Calculated properties

optB88-vdW//r²SCAN+rVV10 run on Cu(111) (clean surface), reaction HfCp(NMe2)3 → Hf(C5H5)(NMe2)2* + NMe2* (HfCp(NMe2)3 = (cyclopentadienyl)tris(dimethylamido)hafnium) at a full inhibitor layer of butanoic acid (bound by nPrCOOH → C4H7O2* + ½ H2; 6.1 per nm²), less one molecule per cell,, 1.48 nm² cell (remark: not checked against measurements; a higher saddle may lie on the way; a surface atom is drawn up, over an unknown barrier; an unconfirmed saddle) finished: E_TS relative to the separated reactants = 2.14 eV, E_TS − E_IS, with the adsorbed state as initial state (IS) = 2.98 eV, change in transition-state energy due to the inhibitor (inhibited − uninhibited, most favorable site on each) = 2.54 eV
ωB97M-V//r²SCAN+rVV10 run on bare amorphous Al2O3, reaction HfCl4 → HfCl3* + Cl* at a full inhibitor layer of aniline (bound by aniline → C6H6N* + H*; 2.7 per nm²), 1.11 nm² cell (remark: not checked against measurements; one patch of a glass that a learned potential made) finished: E_TS relative to the separated reactants = 0.13 eV, E_TS − E_IS, with the adsorbed state as initial state (IS) = 1.63 eV, change in transition-state energy due to the inhibitor (inhibited − uninhibited, most favorable site on each) = 2.83 eV
rev-vdW-DF2//r²SCAN+rVV10 run on bare Pt(111), reaction Ru(chd)(CO)3 → Ru(chd)(CO)2* + CO* (Ru(chd)(CO)3 = tricarbonyl(1,3-cyclohexadiene)ruthenium), 1.07 nm² cell (remark: r2SCAN+rVV10 missed its lab check on barriers; a higher saddle may lie on the way; an unconfirmed saddle; its electronic state is in doubt) finished: E_TS relative to the separated reactants = -2.39 eV
r²SCAN+rVV10 run on distorted cubic TaN(100), bare, reaction Ru(C6H6)(chd) → C12H13Ru* + H* (by C-H scission, on the surface's metal atoms; Ru(C6H6)(chd) = (benzene)(1,3-cyclohexadiene)ruthenium), 1.54 nm² cell (remark: this method missed its lab check on barriers; a higher saddle may lie on the way; a lower path may exist; a structure isn't fully relaxed; the ideal slab's distortion is peculiar to this cell) finished: E_TS relative to the separated reactants = -1.56 eV
ωB97M-V//r²SCAN+rVV10 run on amorphous SiO2 with 4.1 OH/nm², reaction Mo(MeCp)(CO)2(NO) → Mo(MeCp)(CO)(NO)* + CO (Mo(MeCp)(CO)2(NO) = dicarbonyl(methylcyclopentadienyl)(nitrosyl)molybdenum) at a full inhibitor layer of bis(dimethylamino)dimethylsilane (bound by SiMe2(NMe2)2 + H* → SiC4H12N* + C2H7N; 2.1 per nm²), less one molecule per cell,, 1.45 nm² cell (remark: not checked against measurements; one patch of a glass that a learned potential made; the reference layer relaxed to a lower form; the slab has a lower form) finished: E_TS relative to the separated reactants = 0.93 eV, E_TS − E_IS, with the adsorbed state as initial state (IS) = 1.81 eV, change in transition-state energy due to the inhibitor (inhibited − uninhibited, most favorable site on each) = 0.42 eV, ΔE_rxn (separated reactants → adsorbed products) = 0.78 eV, reaction energy from the separated reactants to the separated products = 0.80 eV
optB88-vdW//r²SCAN+rVV10 run on Mo(110) (clean surface), reaction Mo(CO)6 → Mo(CO)5* + CO* at a full inhibitor layer of butanethiol (bound by BuSH → C4H9S* + ½ H2; 5.9 per nm²), less one molecule per cell,, 1.54 nm² cell (remark: not checked against measurements; the inhibitors move aside, over an unknown barrier; the top may be a constrained point on the way into the layer; the top of the way in, as none of the reaction's own was located) finished: E_TS relative to the separated reactants = 0.99 eV, change in transition-state energy due to the inhibitor (inhibited − uninhibited, most favorable site on each) = 5.31 eV
r²SCAN+rVV10 run on amorphous Si3N4 with surface densities of 4.3 NH2 and 4.3 NH per nm², reaction [C7H5O2]* + MoO2Cl2 → Cl* + [C7H5O2]MoO2Cl at a full inhibitor layer of benzoic acid (bound by PhCOOH + NH2* → C7H5O2* + NH3; 4.3 per nm²), less one molecule per cell,, 1.16 nm² cell (remark: not checked against measurements; an unconfirmed saddle; its edge-sharing tetrahedra may be unusually reactive; one patch of a glass that a learned potential made; the slab has a lower form) finished: E_TS relative to the separated reactants = 1.34 eV, E_TS − E_IS, with the adsorbed state as initial state (IS) = 1.97 eV
HSE06-D3(BJ)//r²SCAN+rVV10 run on Si0.5Ge0.5(100) whose mixed Si-Ge dimers bear OH on Si and H on Ge, on alternating sides of the row, reaction Ge-H* + Ru(tmm)(CO)3 → Ge-Ru(CO)3(tmm·H)* (Ru(tmm)(CO)3 = tricarbonyl(trimethylenemethane)ruthenium) at a full inhibitor layer of (dimethylamino)trimethylsilane (bound by SiMe3(NMe2) + H* → SiC3H9* + C2H7N; 3.3 per nm²), less one molecule per cell,, 1.22 nm² cell (remark: not checked against measurements; from a constrained structure, not a true saddle; one random arrangement of the alloy) finished: E_TS relative to the separated reactants = 0.63 eV, E_TS − E_IS, with the adsorbed state as initial state (IS) = 1.22 eV, change in transition-state energy due to the inhibitor (inhibited − uninhibited, most favorable site on each) = -0.30 eV
r²SCAN+rVV10 run on disordered RuO2 layer on Ru(0001), with 3.8 OH per nm² (a model of ruthenium's native oxide), reaction Hf(NMe2)4 → C8H23HfN4* + H* (by C-H scission; Hf(NMe2)4 = tetrakis(dimethylamido)hafnium) at a full inhibitor layer of butanethiol (bound by BuSH + OH* → C4H9S* + H2O; 3.8 per nm²), less one molecule per cell,, 1.57 nm² cell (remark: not checked against measurements; an unconfirmed saddle; its electronic state is in doubt; one patch of a glass that a learned potential made; the reference layer relaxed to a lower form) finished: E_TS relative to the separated reactants = 0.30 eV, change in transition-state energy due to the inhibitor (inhibited − uninhibited, most favorable site on each) = 2.61 eV
optB88-vdW//r²SCAN+rVV10 run on Ru(0001) (clean surface), reaction Ru(tmm)(CO)3 → C7H5O3Ru* + H* (by C-H scission; Ru(tmm)(CO)3 = tricarbonyl(trimethylenemethane)ruthenium) at a full inhibitor layer of 1,3-diisopropylimidazol-2-ylidene (bound by IiPr → C9H15N2* + ½ H2; 1.9 per nm²), less one molecule per cell,, 1.57 nm² cell (remark: not checked against measurements; other bonds change too) finished: E_TS relative to the separated reactants = -3.08 eV, E_TS − E_IS, with the adsorbed state as initial state (IS) = 0.08 eV, change in transition-state energy due to the inhibitor (inhibited − uninhibited, most favorable site on each) = -0.36 eV, ΔE_rxn (separated reactants → adsorbed products) = -3.81 eV
rev-vdW-DF2//r²SCAN+rVV10 run on clean (111) face of CoSi2 exposing a Si-Co-Si triple layer, reaction [C6H5N]H* + Hf(NMe2)4 → [C6H5N]Hf(NMe2)3* + HNMe2 (Hf(NMe2)4 = tetrakis(dimethylamido)hafnium) at a full inhibitor layer of aniline (bound by aniline → C6H6N* + H*; 3.6 per nm²), 1.10 nm² cell (remark: not checked against measurements; from a constrained structure, not a true saddle) finished: E_TS relative to the separated reactants = 4.99 eV, E_TS − E_IS, with the adsorbed state as initial state (IS) = 5.63 eV
optB88-vdW//r²SCAN+rVV10 run on bare W(110), reaction Ru(tmm)(CO)3 → Ru(tmm)(CO)3* (between the inhibitors; Ru(tmm)(CO)3 = tricarbonyl(trimethylenemethane)ruthenium) at a full inhibitor layer of butanal (bound by butanal → C4H7O* + ½ H2; 4.0 per nm²), less one molecule per cell,, 1.48 nm² cell (remark: not checked against measurements; the inhibitors move aside, over an unknown barrier; the top may be a constrained point on the way into the layer; the top may be too high) finished: E_TS relative to the separated reactants = 0.55 eV, E_TS − E_IS, with the adsorbed state as initial state (IS) = 1.57 eV
ωB97M-V//r²SCAN+rVV10 run on amorphous HfO2 with 6.7 OH/nm², reaction HfCl4 → HfCl3* + Cl* at a full inhibitor layer of FC6H4NH2 (bound by FC6H4NH2 + OH* → C6H5NF* + H2O; 3.3 per nm²), 1.19 nm² cell (remark: not checked against measurements; one patch of a glass that a learned potential made; the top may be a constrained point on the way into the layer; the top of the way in, as none of the reaction's own was located) finished: E_TS relative to the separated reactants = -0.02 eV, change in transition-state energy due to the inhibitor (inhibited − uninhibited, most favorable site on each) = 2.53 eV
rev-vdW-DF2//r²SCAN+rVV10 run on amorphous MoO3, OH coverage 4.1 nm⁻² (native MoOx model), reaction [C2H3O2]* + MoO2Cl2 → Cl* + [C2H3O2]MoO2Cl* at a full inhibitor layer of acetic acid (bound by AcOH + OH* → C2H3O2* + H2O; 4.1 per nm²), 1.46 nm² cell (remark: not checked against measurements; a structure isn't fully relaxed; from a constrained structure, not a true saddle; one patch of a glass that a learned potential made; the reference layer relaxed to a lower form) finished: E_TS relative to the separated reactants = 0.28 eV, E_TS − E_IS, with the adsorbed state as initial state (IS) = 0.88 eV
r²SCAN+rVV10 run on clean TiN(100), reaction ZnEt2 → ZnEt* + Et* (ZnEt2 = diethylzinc) at a full inhibitor layer of aniline (bound by aniline → C6H6N* + ½ H2; 4.5 per nm²), 1.78 nm² cell (remark: not checked against measurements) finished: E_TS relative to the separated reactants = 1.24 eV, E_TS − E_IS, with the adsorbed state as initial state (IS) = 1.75 eV, change in transition-state energy due to the inhibitor (inhibited − uninhibited, most favorable site on each) = 1.17 eV, ΔE_rxn (separated reactants → adsorbed products) = 1.16 eV
HSE06-D3(BJ)//r²SCAN+rVV10 run on Ge(100)-(2×1) with H-Ge-Ge-H surface dimers (one H per dimer atom), reaction Ge-H* + MoCl5 → Ge-Cl* + MoHCl4, 1.28 nm² cell (remark: r2SCAN+rVV10 missed its lab check on barriers; a lower path may exist) finished: E_TS relative to the separated reactants = -0.55 eV
r²SCAN+rVV10 run on clean NiAl(110), reaction MoO2Cl2 → MoO2Cl* + Cl* at a full inhibitor layer of aniline (bound by aniline → C6H6N* + ½ H2; 4.3 per nm²), 0.92 nm² cell (remark: not checked against measurements; from a constrained structure, not a true saddle; the inhibitors move aside, over an unknown barrier; the top may be a constrained point on the way into the layer) finished: E_TS relative to the separated reactants = 0.97 eV, change in transition-state energy due to the inhibitor (inhibited − uninhibited, most favorable site on each) = 3.50 eV
HSE06-D3(BJ)//r²SCAN+rVV10 run on Si(100)-(2×1) with Cl-Si-Si-Cl surface dimers (one Cl per dimer atom), reaction Hf(NEtMe)4 → Hf(NEtMe)3* + NEtMe* (opening one of the surface's Si-Si bonds; Hf(NEtMe)4 = tetrakis(ethylmethylamido)hafnium), 1.18 nm² cell (remark: r2SCAN+rVV10 missed its lab check on barriers; a higher saddle may lie on the way; a lower path may exist; crowded by its periodic images) finished: E_TS relative to the separated reactants = 2.30 eV
rev-vdW-DF2//r²SCAN+rVV10 run on Co(0001) (clean surface), reaction [C4H9O3P]H* + Ru(EtCp)2 → [C4H9O3P]Ru(EtCp)* + EtCpH (Ru(EtCp)2 = bis(ethylcyclopentadienyl)ruthenium) at a full inhibitor layer of butylphosphonic acid (bound by BuPO3H2 → PC4H10O3* + ½ H2; 5.4 per nm²), less one molecule per cell,, 1.47 nm² cell (remark: not checked against measurements; from a constrained structure, not a true saddle) finished: E_TS relative to the separated reactants = 3.80 eV, E_TS − E_IS, with the adsorbed state as initial state (IS) = 4.48 eV
HSE06-D3(BJ)//r²SCAN+rVV10 run on a-Si2N2O surface with 1.7 NH2 nm⁻², 3.4 OH nm⁻² and 3.4 NH nm⁻², reaction O-[C3H9Si]* + Hf(NMe2)4 → O-Hf(NMe2)3* + [C3H9Si]NMe2 (Hf(NMe2)4 = tetrakis(dimethylamido)hafnium) at a full inhibitor layer of (dimethylamino)trimethylsilane (bound by SiMe3(NMe2) + H* → SiC3H9* + C2H7N; 2.5 per nm²), 1.18 nm² cell (remark: not checked against measurements; an unconfirmed saddle; its edge-sharing tetrahedra may be unusually reactive; one patch of a glass that a learned potential made; the slab has a lower form) finished: E_TS relative to the separated reactants = 1.98 eV, E_TS − E_IS, with the adsorbed state as initial state (IS) = 2.69 eV
r²SCAN+rVV10 run on bare Ir(111), reaction HfCl4 → HfCl3* + Cl* at a full inhibitor layer of aniline (bound by aniline → aniline*; 1.3 per nm²), less one molecule per cell,, 1.59 nm² cell (remark: not checked against measurements) finished: E_TS relative to the separated reactants = -1.97 eV, E_TS − E_IS, with the adsorbed state as initial state (IS) = 0.50 eV, change in transition-state energy due to the inhibitor (inhibited − uninhibited, most favorable site on each) = -0.19 eV, ΔE_rxn (separated reactants → adsorbed products) = -2.19 eV